First-principles data

compound; space group; functional; isotropic aggregate VS [km/s]; elastic-constant Debye temperature TD [K]
orthorhombic ClIO4Pb2Sb2; Amm2; DFT-r2SCAN; 1.756; 211.3